FeAsTe (P21/c): theory against experiment

### Density
| source | value | notes |
|---|---|---|
| r2SCAN | 7.98 g/cm³ | calculated |
| r2SCANh | 8.06 g/cm³ | calculated |
| PBEsol | 8.23 g/cm³ | calculated |
| HSE06 | 8.119 g/cm³ | calculated |
| r2SCAN+rVV10 | 8.07 g/cm³ | calculated |
| experiment | 7.98 g/cm³ | arsenopyrite type, 298 K, X-ray density |